## monoclinic BiSb6 in No. 12
PBEsol results
V/N: 29.2 Å³/atom

## Mo4Se3Te5 in Pm, -1% biaxial strain in the (001) plane
rev-vdW-DF2 results
V/N: 23.1 Å³/atom